First-principles data

formula	theory	net atoms-in-molecules (AIM) charge of the adsorbate [e]	adsorption-induced work function change at a coverage of one adsorbate per 1.01 nm² [eV]	ω_max of the adsorbate (harmonic) [cm-1]
Al(CH3CH(CH2)CH3)2 adspecies on the (110) surface of Al/Rh-terminated RhAl	rev-vdW-DF2	0.56	-0.58	2987